Crystal; Symmetry; System; Functional; Remark; Result; measured
CaSb2; Cmcm; -; PBEsol; -; "mass density 5.777 g cm⁻³; mean distance to the closest neighbouring atom 3.104 Å; cell length a 4.598 Å; b lattice parameter 16.71 Å; unit-cell edge length c 4.245 Å; mean nearest-neighbour (NN) distance of antimony for a coordination number of 12 3.433 Å"; -
NiPd; P4/nmm; 2 + 2 superlattice; MACE-MPA-0 (machine-learned potential); -; ΔHf 0.01 eV/atom; -
GaO4P; I-4; -; PBEsol; -; "cell length a 4.933 Å; unit-cell edge length c 7.428 Å; mass density 3.025 g cm⁻³; mean distance to the closest neighbouring atom 1.589 Å; mean nearest-neighbour (NN) distance of gallium for a coordination number of 4 1.825 Å"; GaO4P (trigonal, P3121): density 3.567 g/cm³
TiZr; P-6m2; 3 + 3 superlattice; PBEsol; -; cell volume per atom 19.5 Å³ per atom; -
HfMo2N4Zr; P-6m2; 1 + 1 superlattice; WC; doubtful: it includes the strain energy of another functional's geometry; ΔHf -1.09 eV/atom; -
C15 HfNi2; Fd-3m; -; PBE; -; ΔHf -0.48 eV/atom; -
Al2AsSb; Pmn2_1; 2 + 2 superlattice; PBE; doubtful; static dielectric constant κ 13.0; -
MoS2; -; 2D sheet, two layers, turned 180°, S over S; rev-vdW-DF2; -; EA 4.37 eV; -
N3NbTaZr; P3m1; -; PET-OMat-S (machine-learned potential); -; ΔHf -1.23 eV/atom; -
BaSrZrSnO6; P4/mmm; 2 + 2 superlattice; PBEsol; -; "mass density 6.272 g cm⁻³; mean distance to the closest neighbouring atom 2.222 Å; cell length a 4.134 Å; unit-cell edge length c 16.45 Å; mean nearest-neighbour (NN) distance of tin for a coordination number of 6 2.056 Å; mean nearest-neighbour (NN) distance of zirconium for a coordination number of 6 2.071 Å"; -
InS; -; sheet, two layers, turned 180°, S over a hollow; PBE+D3(BJ); -; binding energy per unit area between the two layers 0.285 J/m²; -
BiSbSeTe2; -; 2D sheet, two layers, turned 180°, Te over Te; PBE+D3(BJ); -; binding energy per unit area between the two layers 0.415 J/m²; -